DFT results

Crystal, Symmetry, Method, Remark, avg. Fermi velocity v_F [10⁵ m/s]
YScAgCu, No. 216, LDA, doubtful, 3.913
Y2AuZn, No. 225, HSE06, doubtful, 6.655
V2WRh, No. 123, rVV10, doubtful, 2.522
Sc2HfGa, No. 123, r²SCAN, doubtful, 3.027